First-principles data

[r²SCAN] wurtzite AlN (P63mc), K on Al's site, charge -2 (remark: such values missed their lab check, which had only other elements): Al 2p BE(defective) − BE(pristine), initial state only, 3-atom mean for the lower-valued of 2 kinds of site at 3.1 Å from the defect centre = -1.17 eV, initial-state Al 2p core-level binding energy shift relative to the pristine crystal, averaged over 3 atoms at 3.1 Å from the defect center (higher value of 2 inequivalent site types at that distance) = -0.89 eV, initial-state contribution to the Al 2p XPS binding-energy shift from the pristine crystal, averaged over 6 atoms 3.2 Å from the defect centre = -1.18 eV, Al 2p binding energy shift relative to defect-free bulk in the initial-state approximation (single atom 4.6 Å from the defect centre) = -0.54 eV